We ran hybrid DFT (HSE06) on K12Hg2BiTe5 [R-3m] and found that its theoretical E$_g$^dir is 1.06 eV.
We ran DFT (r2SCAN) on Pt$_2$Al$_3$ [P$\bar{3}$m1] and found that its shear modulus μ is 86 GPa and its Young's modulus of elasticity is 220 GPa.
When MoTeSe [P321] (scheme: MBD-FI, parts: layers) is calculated with the tool for HSE06 with many-body dispersion, the exfoliation energy (HSE06, no vdW correction) is -3.1 meV/Å².
When Gd$_8$Ti$_4$O$_{19}$ [P$\bar{1}$] is calculated with DFT (r2SCAN), the mean atomic volume is 14.3 Å3/atom.
When Co3O4(OH)2 [Pnma] is calculated with r2SCAN+U, the theoretical E$_{gap}$ is 0.75 eV.
We ran DFT (r2SCAN) on Y$_4$GaTe$_3$ [P6$_3$/mmc] and found that its crystallographic density D$_x$ is 5.81 g/cm^3, its signed distance to the hull of all other phases (positive above) is 86 meV/atom, its atomization energy per atom is 4.60 eV atom⁻¹ and its total DOS at the Fermi energy is 0.49 per eV per atom.
When CdZn$_{19}$Sn$_{20}$N$_{40}$ [P1] is calculated with hybrid DFT (HSE06), the total magnetic moment per atom is 0.00 μB per atom.
We ran r2SCAN+U+rVV10 on Pb2NiF6 [I4/mmm] and found that its compression modulus is 84 GPa.
When CsCu$_2$Sb [P4/nmm] is calculated with vdW-DF3-opt2, the mean atomic volume is 29.5 Å3/atom.
When Ga$_3$AlN$_4$ [Pmn2$_1$] (carriers: holes) is calculated with HSE06 with spin-orbit coupling where it matters, at 300 K, the HSE06 hole DOS mass is 2.23 m0.
We ran DFT-LDA on a (21$\bar{3}$0)-oriented surface of lanthanum pentanickel [P6/mmm] and found that its surface energy γ is 2.19 J/m².
We ran r2SCAN+rVV10 on a (100)-oriented surface of K$_4$Ta$_5$W$_{10}$N$_{20}$ [Amm2] and found that its work function φ is 2.13 eV.